DFT results

Formula & Symmetry & System & Theory & Remark & Result \\
\hline
NbWSeSTe2 & P3m1 & 1 + 1 superlattice & PBE & doubtful & density of states within about 0.4 eV of the Fermi level 0.465 states/eV per atom \\
intermetallic RhNiCu & P3m1, No. 156 & - & PBE & - & density of states within about 0.4 eV of the Fermi level 1.175 states/eV per atom; spin polarisation near the Fermi level -29.31 %; largest spin moment on one atom 0.672 μB \\
HfTiPd$_2$Cd$_2$Zn$_2$ & Pmm2, No. 25 & superlattice with 2/2 periodicity & PBEsol & doubtful: the average over energy may be far from the value at the Fermi level itself, and can even change the other way & density of states within about 0.4 eV of the Fermi level 0.655 states/eV per atom \\
Mo4NiPtAg2 & Pmm2 & 2 + 2 superlattice & PBE & - & density of states within about 0.4 eV of the Fermi level 0.737 states/eV per atom \\
Lu$_2$Au$_2$SnGe (lutetium gold tin germanide) & P3m1, No. 156 & superlattice with 1/1 periodicity & LDA & - & density of states within about 0.4 eV of the Fermi level 0.171 states/eV per atom \\
TiWO$_4$ (titanium tungsten oxide) & P$\bar{4}$2$_1$m, No. 113 & superlattice with 2/2 periodicity & PBE & - & density of states within about 0.4 eV of the Fermi level 0.525 states/eV per atom \\
Ti2MoWC2 & P3m1 & 2 + 2 superlattice & LDA & - & density of states within about 0.4 eV of the Fermi level 0.547 states/eV per atom \\
BaTaO$_3$ (barium tantalum oxide) & Pm$\bar{3}$m, No. 221 & - & PBEsol & doubtful & density of states within about 0.4 eV of the Fermi level 0.226 states/eV per atom \\
Pt$_2$NiPdSi$_4$ (platinum nickel palladium silicide) & Pm, No. 6 & superlattice with 2/2 periodicity & PBE & doubtful: differences from other cells or methods may come from unequal k-meshes, smearings or other settings & density of states within about 0.4 eV of the Fermi level 0.279 states/eV per atom \\
ZrSnSe$_2$S$_2$ & Cm, No. 8 & superlattice with 1/1 periodicity & r2SCAN+rVV10 & - & density of states within about 0.4 eV of the Fermi level 0.116 states/eV per atom \\
intermetallic Cu$_2$RhNiAl$_4$ & Pmm2, No. 25 & - & r2SCAN & - & density of states within about 0.4 eV of the Fermi level 0.302 states/eV per atom \\
InBAl$_2$Sb$_2$AsP & Pmm2, No. 25 & superlattice with 1/1 periodicity & PW91 & - & density of states within about 0.4 eV of the Fermi level 0.058 states/eV per atom \\